Simulation summary

[MACE-MPA-0 (machine-learned potential)] tetragonal Hf5Au (P4/mmm, no. 123): stiffness matrix element C44 = 63.57 GPa, polycrystalline Poisson's ratio ν (Hill average) = 0.342, aggregate compressional wave velocity VP = 3.548 km/s, S-wave velocity of the polycrystalline material = 1.739 km/s, θD^el = 209.7 K
[GGA-PBEsol] Hg4SSe2Te (I-42m): stiffness matrix element C44 = 22.28 GPa, polycrystalline Poisson's ratio ν (Hill average) = 0.370, aggregate compressional wave velocity VP = 2.966 km/s, S-wave velocity of the polycrystalline material = 1.347 km/s, θD^el = 146.8 K
[PET-OMAD-S (machine-learned potential)] tetragonal MoRh2Zn (I4/mmm, no. 139): stiffness matrix element C44 = 109.4 GPa, polycrystalline Poisson's ratio ν (Hill average) = 0.326, aggregate compressional wave velocity VP = 5.717 km/s, S-wave velocity of the polycrystalline material = 2.905 km/s, θD^el = 404.2 K
[GGA-PBEsol] rhombohedral In7As2Sb5 (R3m, no. 160): stiffness matrix element C44 = 19.06 GPa, polycrystalline Poisson's ratio ν (Hill average) = 0.299, empirically estimated Vickers hardness = 3.181 GPa, aggregate compressional wave velocity VP = 3.606 km/s, S-wave velocity of the polycrystalline material = 1.930 km/s, θD^el = 200.6 K
[MACE-MPA-0 (machine-learned potential)] tetragonal TiRuCu2 (P4/mmm, no. 123): stiffness matrix element C44 = 112.1 GPa, polycrystalline Poisson's ratio ν (Hill average) = 0.380, aggregate compressional wave velocity VP = 5.491 km/s, S-wave velocity of the polycrystalline material = 2.414 km/s, θD^el = 341.8 K
[SevenNet-0 (machine-learned potential)] Cu2CoBr4 (I-42m): stiffness matrix element C44 = 13.54 GPa, polycrystalline Poisson's ratio ν (Hill average) = 0.339, aggregate compressional wave velocity VP = 2.663 km/s, S-wave velocity of the polycrystalline material = 1.315 km/s, θD^el = 148.1 K
[GGA-PBEsol] rhombohedral Hg2Zn3STe4 (R3m, no. 160): stiffness matrix element C44 = 17.07 GPa, polycrystalline Poisson's ratio ν (Hill average) = 0.337, aggregate compressional wave velocity VP = 3.286 km/s, S-wave velocity of the polycrystalline material = 1.631 km/s, θD^el = 178.1 K
[PET-OMat-S (machine-learned potential)] rhombohedral Zn4SSe2Te (R3m, no. 160): stiffness matrix element C44 = 22.91 GPa, polycrystalline Poisson's ratio ν (Hill average) = 0.288, aggregate compressional wave velocity VP = 4.225 km/s, S-wave velocity of the polycrystalline material = 2.304 km/s, θD^el = 264.6 K
[PET-OMat-S (machine-learned potential)] La2PtAu (P4/mmm): stiffness matrix element C44 = 10.78 GPa, polycrystalline Poisson's ratio ν (Hill average) = 0.401, aggregate compressional wave velocity VP = 2.938 km/s, S-wave velocity of the polycrystalline material = 1.193 km/s, θD^el = 136.0 K
[EAM (force field)] tetragonal MoPt2Ag (P4/mmm, no. 123): stiffness matrix element C44 = 49.27 GPa, polycrystalline Poisson's ratio ν (Hill average) = 0.381, aggregate compressional wave velocity VP = 3.658 km/s, S-wave velocity of the polycrystalline material = 1.607 km/s, θD^el = 215.8 K
[PET-OMat-S (machine-learned potential)] tetragonal Mg2Ti3Ag (P4/mmm, no. 123) (remark: doubtful: the cell is unstable against strain in DFT): stiffness matrix element C44 = 62.63 GPa, polycrystalline Poisson's ratio ν (Hill average) = 0.353
[PET-MAD-S 1.6 (machine-learned potential)] Ag2ZnSnTe4 (I-42m): stiffness matrix element C44 = 21.63 GPa, polycrystalline Poisson's ratio ν (Hill average) = 0.341, aggregate compressional wave velocity VP = 3.289 km/s, S-wave velocity of the polycrystalline material = 1.614 km/s, θD^el = 169.4 K
[Stillinger-Weber (force field)] rhombohedral CdHg3ZnSe5 (R3m, no. 160): stiffness matrix element C44 = 18.20 GPa, polycrystalline Poisson's ratio ν (Hill average) = 0.322, aggregate compressional wave velocity VP = 3.408 km/s, S-wave velocity of the polycrystalline material = 1.745 km/s, θD^el = 194.3 K
[PET-OMat-S (machine-learned potential)] Sr2SbCl (R-3m): stiffness matrix element C44 = 9.27 GPa, polycrystalline Poisson's ratio ν (Hill average) = 0.312, aggregate compressional wave velocity VP = 2.935 km/s, S-wave velocity of the polycrystalline material = 1.533 km/s, θD^el = 154.9 K
[PET-OMat-S (machine-learned potential)] tetragonal Nb3Cu2Al (P4/mmm, no. 123): stiffness matrix element C44 = 92.94 GPa, polycrystalline Poisson's ratio ν (Hill average) = 0.348, aggregate compressional wave velocity VP = 5.400 km/s, S-wave velocity of the polycrystalline material = 2.607 km/s, θD^el = 348.2 K
[PET-OMAD-S (machine-learned potential)] tetragonal Ta2Ti5 (I4/mmm, no. 139): stiffness matrix element C44 = 18.74 GPa, polycrystalline Poisson's ratio ν (Hill average) = 0.451